First-principles data

crystal & symmetry & theory & states at the Fermi level [per eV per atom] \\
\hline
AuBa2GaN & P21/m, no. 11 & r2SCAN+rVV10 & 0.40 \\